LaKS2 in No. 166, V_La center / r²SCAN+rVV10 with HSE06 band edges (remark: further charges may be stable) / unpaired electron number in the q = +3 state: 0.00 / unpaired electron number in the q = +1 state: 0.00 / unpaired electron number in the q = -2 state: 1 / unpaired electron number in the q = -3 state: 0.00
NaS2 in No. 122, As_S center, site 16e at 0.12 0.65 0.65 / r²SCAN with HSE06 band edges / E_ZPL (hole capture, initial charge -1): 1.74 eV / reorganization energy for hole capture by the q = -1 defect: 0.56 eV / avg. phonon energy (h⁺ capture at q = -1): 26 meV / lower bound to the Huang-Rhys S factor for hole capture at a centre in charge state -1: 21.9 / crossing-point barrier for nonradiative multiphonon hole capture by the center in charge state -1: 0.61 eV / emission peak energy for radiative hole capture in charge state -1: 1.18 eV
Ta3SnS6 in No. 193, sulfur vacancy (V_S) diffusion, path: the easiest / r²SCAN on a learned potential's paths / migration barrier: 1.96 eV
Tl3Ho in No. 221, (100) face, terminated by HoTl over 2 Tl and, on the other side, terminated by 2 Tl over HoTl / r2SCAN meta-GGA / avg. surface energy γ_s: 0.69 J m⁻² / average of the principal surface stresses (mean of both faces, tension positive): 1.7 N/m
SrNaBO3 in No. 14, (001) face, terminated by Na over O, from the bulk band edges / HSE06 hybrid DFT / ionization potential: 4.67 eV
ordered In0.25Ga0.75N in No. 8, Ga_i center, in equilibrium with the phases into which the crystal would decompose / r²SCAN with HSE06 band edges (remark: further charges may be stable) / E_form at the VBM (q = +3): 1.35 eV / E_form at the VBM (q = +2): 3.37 eV / E_form at the VBM (q = +1): 5.43 eV / E_form at the VBM (q = 0): 7.59 eV
Ti2Ba3O7 in No. 42, (110) face, terminated by a half-occupied layer of O over BaO, a half-occupied layer of O and Ti / r2SCAN meta-GGA / azimuthally averaged tensile surface stress: -0.5 N/m
BiIr2Ti2As in No. 6, O_As center, site 1b at 0.12 0.5 0.88, in the growth that favours it most / r²SCAN with HSE06 band edges (remark: further charges may be stable) / formation energy with the Fermi level at midgap: 5.45 eV
baddeleyite (ZrO2), W_i center / HSE06 hybrid DFT (remark: further charges may be stable) / PL FWHM (300 K, electron capture, initial charge +4): 0.71 eV
AgCuInGaTe4 in I-4, (101) surface, ending in Cu over Te, from the bulk band edges / r²SCAN+rVV10 / E_vac − E_CBM: 4.38 eV
ordered Zr0.5Ti0.5O2 in No. 13, V_Zr center, in the growth that favours it most / r²SCAN with HSE06 band edges / E_form at the VBM (q = +3): 3.69 eV / E_form at the VBM (q = +2): 4.75 eV / E_form at the VBM (q = +1): 5.81 eV / E_form at the VBM (q = 0): 6.86 eV / E_form at the VBM (q = -1): 8.35 eV / E_form at the VBM (q = -3): 11.89 eV
Y2ZnO4 in C2/m, (100) surface, ending in O over O and Y, from the bulk band edges / HSE06 hybrid DFT / ionization potential: 7.21 eV